Computed values

Within r2SCAN, the (001) LaNiGe2 surface (Cmcm, orthorhombic) (t_film = 4.2 Å) is found to have a specific surface energy of 1.19 J/m2.